Relaxed structures from a DFT study of Al substituting for Si at the coincidence interface of tetragonal MoSi2(110) with bcc Ta(110)

They can include metastable forms and reference structures, such as a clean host or a free molecule. Learned potentials proposed many of the starting structures, and made any amorphous part.

A periodic cell (AlMo36Si71Ta56), relaxed in r2SCAN with the first 32 atoms held:
164
Lattice="-4.5389 7.8367 0 -9.0132 -7.8367 0 0 0 23.0665" pbc="T T T"
Ta -7.262 -4.161 19.727
Ta -6.916 -1.426 19.727
Ta -9.531 -0.243 19.727
Ta -9.186 2.493 19.727
Ta -10.165 -5.786 19.816
Ta -9.807 -2.971 19.803
Ta -4.37 -2.616 19.803
Ta -12.435 -1.868 19.816
Ta -1.448 -0.834 19.837
Ta -4.012 0.199 19.816
Ta -12.077 0.948 19.803
Ta -6.64 1.302 19.803
Ta -3.717 3.084 19.837
Ta -6.282 4.118 19.816
Si -9.293 -4.247 22.044
Si -4.885 -1.34 22.044
Si -11.562 -0.328 22.044
Si -7.155 2.578 22.044
Si -7.066 -5.446 22.104
Si -4.842 -4.059 22.104
Mo -7.089 -2.794 22.148
Si -9.336 -1.528 22.104
Si -7.111 -0.141 22.104
Si -2.608 -0.109 22.122
Mo -9.358 1.125 22.148
Si -2.557 2.359 22.122
Si -4.878 3.809 22.122
Si -4.826 6.277 22.122
Mo -9.31 -6.772 22.207
Mo -11.579 -2.854 22.207
Mo -4.868 1.185 22.207
Mo -7.137 5.104 22.207
Si -8.202 -6.078 1.318
Mo -10.458 -4.769 1.323
Mo -5.953 -4.752 1.291
Si -8.205 -3.464 1.296
Si -10.472 -2.16 1.319
Si -5.97 -2.122 1.295
Mo -12.727 -0.851 1.323
Mo -8.222 -0.834 1.291
Mo -3.717 -0.817 1.323
Si -10.475 0.454 1.296
Si -5.973 0.491 1.319
Si -1.45 0.474 1.331
Si -8.239 1.796 1.296
Si -3.712 1.776 1.331
Mo -5.987 3.101 1.323
Si -8.242 4.41 1.319
Si -3.719 4.393 1.331
Si -5.981 5.694 1.331
Mo -9.33 -6.711 3.581
Si -7.064 -5.398 3.574
Si -9.348 -4.105 3.577
Si -4.838 -4.107 3.574
Mo -11.599 -2.794 3.581
Mo -7.086 -2.793 3.571
Si -9.334 -1.479 3.575
Si -4.825 -1.481 3.576
Si -11.617 -0.187 3.579
Si -7.108 -0.189 3.575
Si -2.588 -0.188 3.579
Mo -9.355 1.125 3.572
Mo -4.842 1.125 3.583
Si -7.094 2.437 3.577
Si -2.571 2.438 3.581
Si -4.857 3.731 3.581
Mo -7.112 5.044 3.583
Si -4.839 6.356 3.581
Si -8.21 -6.064 5.843
Mo -5.948 -4.752 5.839
Mo -10.466 -4.75 5.834
Si -8.198 -3.439 5.843
Si -10.481 -2.145 5.844
Si -5.973 -2.148 5.842
Mo -12.73 -0.837 5.833
Mo -8.219 -0.833 5.842
Mo -3.707 -0.834 5.835
Si -10.467 0.48 5.845
Si -5.958 0.479 5.844
Si -1.435 0.478 5.839
Si -8.241 1.771 5.843
Si -3.721 1.774 5.846
Mo -5.975 3.085 5.834
Si -8.227 4.395 5.842
Si -3.703 4.399 5.845
Si -5.988 5.69 5.847
Mo -9.299 -6.716 8.057
Si -7.067 -5.424 8.12
Si -9.332 -4.116 8.1
Si -4.834 -4.083 8.12
Mo -11.59 -2.805 8.097
Mo -7.084 -2.792 8.12
Si -9.336 -1.503 8.122
Si -4.839 -1.471 8.094
Si -11.601 -0.199 8.104
Si -7.099 -0.163 8.122
Si -2.584 -0.188 8.09
Mo -9.35 1.126 8.126
Mo -4.854 1.146 8.095
Si -7.103 2.449 8.099
Si -2.571 2.425 8.11
Si -4.84 3.737 8.088
Mo -7.119 5.052 8.095
Si -4.854 6.37 8.117
Mo -10.431 -4.775 10.293
Mo -5.954 -4.758 10.332
Mo -12.664 -0.92 10.308
Mo -8.216 -0.833 10.335
Mo -3.772 -0.795 10.28
Al -1.445 0.414 10.341
Mo -5.994 3.146 10.28
Si -8.169 -6.221 10.441
Si -8.187 -3.488 10.379
Si -10.41 -2.279 10.442
Si -5.977 -2.105 10.375
Si -10.455 0.434 10.385
Si -6.018 0.621 10.444
Si -8.236 1.819 10.382
Si -3.724 1.836 10.388
Si -3.688 4.311 10.366
Si -8.288 4.526 10.435
Si -6.008 5.758 10.368
Ta -9.03 -7.748 12.694
Ta -8.692 -4.937 12.684
Ta -11.315 -3.82 12.685
Ta -2.88 -1.74 12.661
Ta -10.946 -1.013 12.698
Ta -5.522 -0.658 12.689
Ta -2.606 1.135 12.71
Ta -5.166 2.163 12.678
Ta -7.785 3.263 12.685
Ta -4.858 5.04 12.663
Ta -5.796 -3.387 12.752
Ta -8.403 -2.206 12.757
Ta -8.071 0.533 12.759
Ta -10.682 1.718 12.76
Ta -7.267 -4.194 15.091
Ta -9.849 -3.058 15.103
Ta -4.344 -2.527 15.096
Ta -6.924 -1.395 15.091
Ta -1.459 -0.832 15.092
Ta -9.536 -0.276 15.095
Ta -4.029 0.273 15.072
Ta -12.118 0.858 15.1
Ta -6.617 1.392 15.103
Ta -1.156 1.978 15.078
Ta -9.196 2.526 15.091
Ta -3.729 3.084 15.096
Ta -6.296 4.195 15.063
Ta -3.426 5.894 15.07
Ta -8.711 -5.019 17.391
Ta -5.787 -3.355 17.394
Ta -8.397 -2.235 17.395
Ta -2.885 -1.684 17.429
Ta -10.98 -1.1 17.392
Ta -5.474 -0.57 17.389
Ta -0.018 0.014 17.431
Ta -8.057 0.564 17.396
Ta -2.588 1.126 17.409
Ta -10.668 1.685 17.396
Ta -5.157 2.234 17.433
Ta -7.745 3.349 17.389
Ta -2.288 3.935 17.432
Ta -4.857 5.042 17.402

A slab (AlMo36Si71Ta56), relaxed in r2SCAN with the first 32 atoms held:
164
Lattice="-4.5389 7.8367 0 -9.0132 -7.8367 0 0 0 33.63" pbc="T T F"
Ta -7.262 -4.16 13.429
Ta -6.917 -1.425 13.429
Ta -9.532 -0.241 13.429
Ta -9.186 2.494 13.429
Ta -10.166 -5.785 13.518
Ta -9.808 -2.969 13.505
Ta -4.371 -2.615 13.505
Ta -12.436 -1.866 13.518
Ta -1.448 -0.833 13.539
Ta -4.013 0.201 13.518
Ta -12.078 0.949 13.505
Ta -6.64 1.304 13.505
Ta -3.718 3.086 13.539
Ta -6.283 4.119 13.518
Si -9.293 -4.246 15.746
Si -4.886 -1.339 15.746
Si -11.563 -0.327 15.746
Si -7.155 2.58 15.746
Si -7.067 -5.445 15.807
Si -4.843 -4.058 15.807
Mo -7.089 -2.792 15.85
Si -9.337 -1.526 15.807
Si -7.112 -0.139 15.807
Si -2.609 -0.108 15.824
Mo -9.359 1.126 15.85
Si -2.557 2.36 15.824
Si -4.878 3.811 15.824
Si -4.827 6.279 15.824
Mo -9.31 -6.771 15.909
Mo -11.58 -2.852 15.909
Mo -4.868 1.186 15.909
Mo -7.138 5.105 15.909
Ta -8.697 -5.039 6.498
Ta -5.798 -3.35 6.491
Ta -8.382 -2.234 6.491
Ta -2.897 -1.664 6.495
Ta -10.967 -1.121 6.498
Ta -5.483 -0.545 6.498
Ta -8.067 0.569 6.491
Ta -2.583 1.126 6.505
Ta -10.652 1.684 6.491
Ta -5.166 2.255 6.495
Ta -7.752 3.373 6.499
Ta -2.27 3.916 6.495
Ta -4.853 5.045 6.505
Ta -4.54 7.835 6.495
Ta -10.147 -5.874 8.775
Ta -7.248 -4.191 8.76
Ta -9.834 -3.075 8.764
Ta -4.346 -2.509 8.764
Ta -12.416 -1.955 8.775
Ta -6.932 -1.393 8.76
Ta -1.449 -0.833 8.776
Ta -9.517 -0.273 8.76
Ta -4.033 0.29 8.775
Ta -12.103 0.844 8.764
Ta -6.615 1.409 8.764
Ta -9.202 2.525 8.76
Ta -3.718 3.086 8.776
Ta -6.303 4.208 8.775
Ta -8.709 -5.015 11.094
Ta -5.781 -3.348 11.097
Ta -8.399 -2.236 11.096
Ta -2.878 -1.687 11.132
Ta -10.978 -1.096 11.094
Ta -5.472 -0.569 11.094
Ta -0.019 0.021 11.132
Ta -8.051 0.57 11.096
Ta -2.583 1.126 11.113
Ta -10.668 1.683 11.097
Ta -5.148 2.232 11.132
Ta -7.741 3.349 11.094
Ta -2.288 3.939 11.132
Ta -4.853 5.045 11.113
Si -8.206 -6.076 18.087
Mo -10.46 -4.768 18.093
Mo -5.955 -4.751 18.061
Si -8.208 -3.463 18.065
Si -10.474 -2.158 18.088
Si -5.971 -2.121 18.065
Mo -12.729 -0.85 18.093
Mo -8.224 -0.833 18.062
Mo -3.719 -0.816 18.094
Si -10.477 0.456 18.064
Si -5.974 0.492 18.09
Si -1.453 0.475 18.1
Si -8.24 1.797 18.064
Si -3.714 1.777 18.101
Mo -5.988 3.102 18.093
Si -8.243 4.411 18.088
Si -3.722 4.393 18.1
Si -5.983 5.696 18.1
Si -7.071 -5.397 20.341
Si -9.351 -4.103 20.348
Si -4.838 -4.105 20.343
Mo -7.09 -2.791 20.34
Si -9.338 -1.478 20.344
Si -11.619 -0.184 20.345
Si -7.107 -0.186 20.346
Mo -9.358 1.126 20.34
Si -4.845 6.357 20.349
Mo -9.334 -6.711 20.35
Mo -11.603 -2.792 20.351
Si -4.829 -1.48 20.351
Si -2.593 -0.186 20.354
Mo -4.846 1.126 20.352
Si -7.097 2.437 20.35
Si -2.577 2.438 20.353
Si -4.861 3.73 20.353
Mo -7.115 5.045 20.35
Si -8.215 -6.061 22.608
Mo -10.47 -4.751 22.604
Mo -5.955 -4.751 22.6
Si -8.207 -3.439 22.61
Si -10.484 -2.143 22.608
Si -5.969 -2.143 22.618
Mo -12.739 -0.831 22.601
Mo -8.222 -0.832 22.608
Mo -3.709 -0.834 22.607
Si -10.474 0.48 22.608
Si -5.963 0.477 22.624
Si -1.446 0.479 22.611
Si -8.237 1.775 22.618
Si -3.726 1.772 22.627
Mo -5.978 3.084 22.606
Si -8.232 4.396 22.611
Si -3.714 4.394 22.61
Si -5.992 5.693 22.608
Mo -9.332 -6.709 24.847
Mo -11.606 -2.79 24.841
Mo -7.111 5.045 24.832
Si -7.067 -5.394 24.887
Si -9.362 -4.108 24.891
Si -4.84 -4.105 24.881
Mo -7.09 -2.798 24.857
Si -9.34 -1.479 24.886
Si -4.82 -1.465 24.923
Si -11.625 -0.187 24.887
Si -7.117 -0.192 24.925
Si -2.592 -0.192 24.893
Mo -9.363 1.13 24.856
Mo -4.826 1.135 24.851
Si -7.078 2.435 24.924
Si -2.577 2.438 24.895
Si -4.866 3.733 24.893
Si -4.837 6.362 24.876
Mo -10.485 -4.759 27.043
Mo -5.953 -4.747 27.037
Mo -12.741 -0.831 27.038
Si -8.242 -6.078 27.122
Si -8.193 -3.446 27.122
Si -10.521 -2.172 27.11
Si -5.994 -2.144 27.149
Mo -8.284 -0.869 27.061
Mo -3.643 -0.875 27.07
Si -10.471 0.512 27.122
Si -1.427 0.495 27.112
Mo -5.981 3.161 27.072
Si -8.239 4.396 27.088
Si -3.692 4.411 27.111
Si -5.983 5.694 27.068
Si -8.251 1.748 27.153
Si -3.763 1.746 27.156
Al -5.969 0.474 27.254

A slab (AlMo36Si71Ta56), relaxed in r2SCAN with the first 32 atoms held:
164
Lattice="-4.5389 7.8367 0 -9.0132 -7.8367 0 0 0 33.63" pbc="T T F"
Ta -7.262 -4.16 13.429
Ta -6.917 -1.425 13.429
Ta -9.532 -0.241 13.429
Ta -9.186 2.494 13.429
Ta -10.166 -5.785 13.518
Ta -9.808 -2.969 13.505
Ta -4.371 -2.615 13.505
Ta -12.436 -1.866 13.518
Ta -1.448 -0.833 13.539
Ta -4.013 0.201 13.518
Ta -12.078 0.949 13.505
Ta -6.64 1.304 13.505
Ta -3.718 3.086 13.539
Ta -6.283 4.119 13.518
Si -9.293 -4.246 15.746
Si -4.886 -1.339 15.746
Si -11.563 -0.327 15.746
Si -7.155 2.58 15.746
Si -7.067 -5.445 15.807
Si -4.843 -4.058 15.807
Mo -7.089 -2.792 15.85
Si -9.337 -1.526 15.807
Si -7.112 -0.139 15.807
Si -2.609 -0.108 15.824
Mo -9.359 1.126 15.85
Si -2.557 2.36 15.824
Si -4.878 3.811 15.824
Si -4.827 6.279 15.824
Mo -9.31 -6.771 15.909
Mo -11.58 -2.852 15.909
Mo -4.868 1.186 15.909
Mo -7.138 5.105 15.909
Ta -8.697 -5.039 6.498
Ta -5.798 -3.35 6.491
Ta -8.382 -2.234 6.491
Ta -2.897 -1.664 6.495
Ta -10.967 -1.121 6.498
Ta -5.483 -0.545 6.498
Ta -8.067 0.568 6.491
Ta -2.583 1.126 6.505
Ta -10.651 1.684 6.491
Ta -5.166 2.255 6.495
Ta -7.752 3.373 6.498
Ta -2.27 3.916 6.495
Ta -4.853 5.045 6.505
Ta -4.539 7.835 6.495
Ta -10.147 -5.874 8.774
Ta -7.248 -4.191 8.76
Ta -9.834 -3.075 8.764
Ta -4.346 -2.509 8.763
Ta -12.416 -1.955 8.774
Ta -6.932 -1.393 8.76
Ta -1.449 -0.833 8.776
Ta -9.517 -0.273 8.76
Ta -4.033 0.29 8.774
Ta -12.103 0.843 8.763
Ta -6.615 1.409 8.764
Ta -9.202 2.525 8.76
Ta -3.718 3.086 8.776
Ta -6.303 4.208 8.774
Ta -8.709 -5.015 11.094
Ta -5.781 -3.348 11.096
Ta -8.399 -2.236 11.096
Ta -2.878 -1.686 11.132
Ta -10.978 -1.096 11.094
Ta -5.471 -0.569 11.094
Ta -0.019 0.021 11.132
Ta -8.05 0.57 11.096
Ta -2.583 1.126 11.113
Ta -10.668 1.682 11.096
Ta -5.147 2.232 11.132
Ta -7.741 3.349 11.094
Ta -2.288 3.939 11.132
Ta -4.853 5.045 11.113
Si -8.205 -6.076 18.089
Mo -10.461 -4.768 18.092
Mo -5.955 -4.751 18.059
Si -8.208 -3.463 18.066
Si -10.474 -2.158 18.088
Si -5.97 -2.121 18.066
Mo -12.73 -0.85 18.092
Mo -8.224 -0.833 18.059
Mo -3.718 -0.816 18.093
Si -10.477 0.456 18.066
Si -5.974 0.492 18.09
Si -1.452 0.475 18.101
Si -8.24 1.797 18.066
Si -3.714 1.777 18.101
Mo -5.988 3.103 18.093
Si -8.243 4.41 18.089
Si -3.722 4.394 18.101
Si -5.983 5.695 18.101
Mo -9.335 -6.711 20.349
Si -7.071 -5.397 20.346
Si -9.35 -4.103 20.348
Si -4.838 -4.105 20.344
Mo -7.09 -2.789 20.336
Si -9.339 -1.479 20.344
Si -11.62 -0.184 20.348
Si -7.109 -0.187 20.346
Mo -9.357 1.124 20.336
Mo -11.604 -2.792 20.351
Si -4.83 -1.481 20.353
Si -2.591 -0.186 20.352
Mo -4.845 1.126 20.351
Si -7.099 2.436 20.352
Si -2.575 2.439 20.352
Si -4.859 3.731 20.352
Mo -7.114 5.045 20.354
Si -4.845 6.357 20.352
Si -8.214 -6.061 22.615
Mo -10.473 -4.751 22.606
Mo -5.972 -4.761 22.575
Si -8.21 -3.44 22.608
Si -5.966 -2.159 22.627
Si -10.485 -2.143 22.613
Mo -12.74 -0.833 22.605
Mo -8.223 -0.833 22.6
Mo -3.705 -0.827 22.606
Si -10.478 0.477 22.608
Si -5.966 0.476 22.613
Si -1.442 0.479 22.614
Si -8.251 1.785 22.627
Si -3.721 1.775 22.613
Mo -5.971 3.083 22.605
Si -8.226 4.399 22.622
Si -3.713 4.397 22.614
Si -5.988 5.694 22.616
Mo -9.332 -6.705 24.854
Si -7.044 -5.381 24.907
Si -9.359 -4.109 24.891
Al -4.825 -4.097 24.898
Mo -11.607 -2.794 24.854
Mo -7.127 -2.777 24.859
Si -9.337 -1.477 24.896
Si -4.81 -1.471 24.894
Si -11.631 -0.188 24.892
Si -7.113 -0.19 24.897
Si -2.588 -0.184 24.898
Mo -9.365 1.087 24.859
Mo -4.839 1.127 24.857
Si -7.08 2.446 24.894
Si -2.569 2.444 24.894
Si -4.858 3.731 24.897
Mo -7.078 5.064 24.866
Si -4.835 6.362 24.895
Si -8.234 -6.079 27.122
Mo -5.991 -4.772 27.125
Mo -10.473 -4.749 27.05
Si -8.212 -3.413 27.125
Si -10.505 -2.159 27.123
Si -5.973 -2.188 27.1
Mo -12.741 -0.835 27.053
Mo -8.219 -0.829 27.066
Mo -3.706 -0.822 27.058
Si -10.464 0.47 27.126
Si -5.95 0.492 27.125
Si -1.422 0.501 27.128
Si -8.274 1.784 27.102
Si -3.737 1.757 27.132
Mo -5.965 3.079 27.057
Si -8.205 4.414 27.143
Si -3.694 4.409 27.122
Si -6.006 5.679 27.141
